FeBr(H2O)5⁺ (aq), high-spin octahedral, S = 2 | B3LYP-D4/C-PCM with no outer waters | length of the Fe–Br bond 2.530 Å | shortest Fe–O(water) distance 2.181 Å | d_max(Fe–OH2) 2.222 Å